DFT results

Crystal	Symmetry	System	Functional	Remark	Electron work function [eV]	measured
tetragonal GaPt2Ti2Sb(110) surface	I-42d	8.6 Å thick film	WC	-	3.90	-
tetragonal AgCoZr4(101) surface	P4/mcc	4.1 Å thick film	GGA-PBEsol	-	3.71	-
orthorhombic CrV(001) surface	Imma	8.3 Å thick film	GGA-PBEsol	-	4.96	-
monoclinic Cu3Ni2Y2(100) surface	C2/m	13.2 Å thick film	HISS	-	3.06	-
tetragonal Al8In(100) surface	I4/mmm	13.2 Å thick film	DFT-LDA	-	4.20	-
tetragonal ZnRuHf2(110) surface	P4/mmm	13.6 Å thick film	GGA-PBEsol	-	4.30	-
hexagonal In3AgRh2La3(10-10) surface	P-62m	13.1 Å thick film	HSE	-	2.65	-
PdSe6I2	-	Bi dopant on a Se site (site 2 of 3) in a sheet, 1-in-24 replacement	SOGGA	doubtful: a missing or small moment may come from starting with too little spin, or none	4.80	-
monoclinic Hf3PTe3(010) surface	P21/m	3.8 Å thick film	r2SCAN+SOC	-	4.25	-
Zr2RhNi6	C2/m	(001) surface, 18.0 Å film	r²SCAN	-	4.83	-
Mn5Ga6	Immm	(001) surface, 5.9 Å film	LDA+SOC	-	4.65	-
orthorhombic InAg2(001) surface	Cmcm	12.0 Å thick film	r2SCAN+SOC	-	4.29	-
rhombohedral Cu6Co(0001) surface	R-3m	14.4 Å thick film	GGA-PBEsol	-	4.99	-
monoclinic VZrHfS6	Cm	2D form, 1 ML	DFT-LDA	-	5.99	-
cubic RuV3(110) surface	Fm-3m	10.4 Å thick film	r²SCAN	-	4.69	-
rhombohedral In4Ag2PdLa(10-10) surface	R-3m	4.0 Å thick film	r2SCAN+SOC	-	3.91	-
hcp hafnium metal(0001) surface	P63/mmc	10.0 Å thick film	r²SCAN	-	4.50	Hf (P63/mmc): work function 3.53 eV (thermionic)
orthorhombic Rh2W(010) surface	Pnma	8.7 Å thick film	SOGGA	-	5.06	-
orthorhombic WTiB2(010) surface	Pmc21	4.5 Å thick film	GGA-PBEsol	-	4.46	-
GaCuAu4	-	(010)-oriented film, ~11 Å slab cut parallel to {001} of the tetragonal parent structure, with Pd occupying the outermost Au sites	HSE	doubtful	4.84	-
InTi2N	-	(11-20)-oriented film, ≈9-Å-thick layer with the outermost In substituted by Sc, indices in the ordered crystal's lattice basis	GGA-PBEsol	-	3.25	-
monoclinic Sn2Ag2Ba3(010) surface	C2/m	4.9 Å thick film	r2SCAN+SOC	-	1.61	-
orthorhombic YB(100) surface	Cmcm	3.5 Å thick film	GGA-PBEsol	-	2.71	-
tetragonal Zn3NbTi2(110) surface	P4/mmm	6.0 Å thick film	r2SCAN+D3(BJ)	-	4.01	-
monoclinic Ni7Ir3(100) surface	C2/m	12.6 Å thick film	HSE	-	4.43	-
tetragonal Zr2HfCN2(001) surface	I4/mmm	13.8 Å thick film	DFT-LDA	-	2.53	-
PtSeTe	P-3m1	sheet, 3 layers	r²SCAN	-	5.19	-
monoclinic InPd2Sb(001) surface	P21/c	9.2 Å thick film	HSE	-	4.40	-
orthorhombic TiOCl (titanium(III) oxide chloride)	Pmmn	2D form, 1 ML	r2SCAN+D3(BJ)	-	5.14	-
Pt3RhNb	-	(001)-oriented film, ~8 Å slab cut parallel to {110} of the tetragonal parent structure, with Ta occupying the outermost Nb sites	GGA-PBEsol	-	5.11	-
tetragonal Zr2YN3(001) surface	I4/mmm	13.9 Å thick film	GGA-PBEsol	doubtful	2.46	-
monoclinic CuAgLa(001) surface	C2/m	11.5 Å thick film	WC	-	3.32	-